DFT results

With r2SCAN, we obtain for MgAl2O4 (R3m) an energy relative to the Fd-3m structure of 47.65 meV/atom.
With GFN1-xTB (tight binding), we obtain for trigonal Ti2C (dititanium carbide) (P-3m1) an energy relative to the Fd-3m structure of -64.73 meV/atom.